Computed values

cubic Dy2FeGa6 (#225) was studied in r²SCAN (remark: the crystal is unstable), where its −ΔE for reaction with Mg(s) equals 0.56 eV per Mg atom.